Calculated properties

formula; symmetry; system; method; remark; result
CH₃C(O)O* → CH₂C(O)O* + H* on Ru(10-15); -; -; harmonic transition-state theory on rev-vdW-DF2; this method missed its lab check on barriers; "log10 of the forward rate constant in s⁻¹ (200 °C) 3.3; log10 of the forward rate constant in s⁻¹ (300 °C) 4.8; log10 of the forward rate constant in s⁻¹ (400 °C) 5.8; log10 of the backward rate constant in s⁻¹ (300 °C, per site at unit coverages) 6.4"
electron attachment to an isolated SnCl(OH)₃ molecule with dissociation into neutral SnCl(OH)₂ and the OH⁻ anion; -; -; B2GP-PLYP-D3(BJ)//ωB97X-D3(BJ); not checked against measurements; thermochemical threshold energy at 0 K 1.93 eV
disordered RuO2 layer on Ru(0001), with 3.8 OH per nm² (a model of ruthenium's native oxide); -; "MoCl5 adsorbed on a full inhibitor layer of (dimethylamino)trimethylsilane (bound by SiMe3(NMe2) + H* → SiC3H9* + C2H7N; 2.5 per nm²), less one molecule per cell,, 1.57 nm² cell"; transition-state theory on optB88-vdW//r2SCAN+rVV10; "not checked against measurements; its electronic state is in doubt; one patch of a glass that a learned potential made; with estimated vibrations"; "Arrhenius activation energy of molecular desorption (400 °C) 1.70 eV; log10 of the rate constant of molecular desorption in s⁻¹ (250 °C) 2.6; log10 of the rate constant of molecular desorption in s⁻¹ (400 °C) 6.3; log10 of the rate constant of molecular desorption in s⁻¹ (550 °C) 8.6"
a free-standing (010) film of 6 cation layers cut from monoclinic (P21/c) ZrO2; -; with 1 NH3 taken up on each face per 27 Å² cell; HSE06 on r2SCAN+rVV10 geometries; "this method missed its lab check; sensitive to the arrangement of H; the k-mesh can miss a band edge"; ionisation energy (from the bulk band edge, mean of both faces) 7.38 eV
cubic AgIn₂Na₃; Fd-3m, cubic; after r2SCAN structural relaxation; PBEsol; -; product ρλ of resistivity and mean free path (constant mean free path) 33.9 ×10⁻¹⁶ Ω m²
bare Si(100), with buckled dimers (p(2×2)); -; "surface Si atom (bonded to 3 Si, and to B of the adsorbate; 0.3 Å below the adsorbate-free surface's top heavy atom) beside reacted BF3 (split into BF2 (on Si) and F (on Si)), coverage 0.85 per nm²"; PBEsol ΔSCF on r2SCAN+rVV10 geometries; "its lab check passed, but had no case like this; other products may be lower"; "core-level Si 2p3/2 binding energy (from the vacuum level of the adsorbate-free surface, calibrated to one measured line) 104.25 eV; core-level Si 2p3/2 binding-energy shift (relative to the substrate's own line) -0.09 eV"
a-SiO₂ (4.1 OH/nm²); -; "band of the Hf-N stretch of N bonded to two C and Hf (mixed with the skeletal bend at N bonded to two C and Hf; the lower in wavenumber of 2 such; 2 modes per cell) at the reacting site before the step O-H* + O-Hf(NEtMe)3* → (O)2Hf(NEtMe)2* + HNEtMe (earlier: Hf(NEtMe)4 binds at O-H and loses NEtMe as HNEtMe), 1.5 nm² supercell"; PBEsol; "such values missed their lab check in r2SCAN+rVV10; one small patch, and a learned potential made the glass"; harmonic wavenumber (intensity-weighted mean) 500 cm-1
non-crystalline In-Zn oxide of metal composition In:Zn = 1:1; -; "O atom (bonded to 1 In and 3 Zn; 3.27 Å from the defect) at an O vacancy holding one H (charge +1; as H on metal; the missing O was bonded to 4 In; nearest metals In at 2.1 Å, In at 2.2 Å, In at 2.2 Å, In at 2.4 Å and Zn at 3.5 Å)"; HSE06 on r2SCAN geometries; "such values missed their lab check; a learned potential made the glass"; quadrupole coupling C_Q of ¹⁷O -4.09 MHz
intermediate in the gas-phase ligand-exchange reaction AlF₃ + BCl₃ → AlClF₂ + BCl₂F; -; on the singlet surface, new bonds made with the old ones still present; PW6B95-D3(BJ)//ωB97X-D3(BJ); not checked against measurements; enthalpy at 298 K relative to the separated reactants -69.0 kJ/mol
clean Si0.5Ge0.5(001)-2×1, strained to the lattice of Si (−2.0%); -; reaction GeH4(g) → GeH3* + H* (dissociative adsorption) at the two atoms of one dimer (bare Ge and bare Ge), 2.36 nm² cell; rev-vdW-DF2//r2SCAN+rVV10; "r2SCAN+rVV10 missed its lab check on barriers; one random arrangement of the alloy"; "activation barrier (from the adsorbed state) 0.72 eV; transition-state energy (relative to the separated reactants) 0.43 eV; reverse barrier 1.73 eV; overall barrier (largest rise from any state to a later one) 0.72 eV"
reduced-density amorphous InGaZnO₄ (ρ = 4.75 g cm⁻³); -; "O atom (bonded to 2 Ga and 1 Zn; 2.84 Å from the defect) at an O vacancy holding two H (charge +2; as one H on metal and a hydroxyl; the missing O was bonded to 2 In, 1 Ga and 1 Zn; nearest metals Ga at 1.9 Å, In at 2.2 Å, In at 2.6 Å, Zn at 2.6 Å and Zn at 3.5 Å)"; r2SCAN; "such values missed their lab check; a learned potential made the glass"; "quadrupole coupling C_Q of ¹⁷O 4.99 MHz; field-gradient asymmetry η 0.50"
dissociative electron capture by Ga(PH₃) in the gas phase to form Ga⁻ and PH₃; -; -; PBE0-D3(BJ)//ωB97X-D3(BJ); "not checked against measurements; an atom's spin-orbit lowering may be too small"; thermochemical threshold energy at 0 K 0.00 eV
OH adsorbed on ethylbenzene-precovered Mo(110) (1.7 PhEt/nm²); -; 1.75 nm² cell, PhEt: ethylbenzene; optB88-vdW//rev-vdW-DF2; "the same calculation in rev-vdW-DF2 missed its lab check on clean surfaces; the search may have missed a lower arrangement of the layer"; formation energy (against H2O(g) and H2(g)) -1.30 eV
tetragonal molybdenum monoboride; -; -; r2SCAN + Boltzmann transport with electron-phonon scattering; this method missed its lab check on Hall coefficients for a constant mean free path; "ordinary weak-field Hall coefficient at 295 K (negative if electron-like) (field along a) -1.39 ×10⁻¹⁰ m³/C; ordinary weak-field Hall coefficient at 295 K (negative if electron-like) (field along c) -0.192 ×10⁻¹⁰ m³/C; ordinary weak-field Hall coefficient at 295 K (negative if electron-like) (averaged over directions) -0.992 ×10⁻¹⁰ m³/C; phonon-limited Hall mobility at 295 K (from the means over directions) 7.5 cm²/(V s)"
ScBr₃* + AlCl₂* -> AlBrCl₂* + ScBr₂* on Al/Sc-terminated Al₃Sc (111); -; -; rev-vdW-DF2; "this method missed its lab check; the barrier may be too low, as DFT didn't follow the whole path; the top lies below the separated reactants or products"; activation barrier from the separately adsorbed reactants 0.54 eV
TiO₂ in its anatase form; -; (001) film strained 50% of the way to the lattice of SrRuO3, space group I41/amd, the ideal anatase cell's axes a ≤ b; PBEsol; the same calculation in PBEsol on the r2SCAN+rVV10 structure missed its lab check; "optical permittivity along a 6.89; optical permittivity along b 6.89; optical permittivity along c 6.40"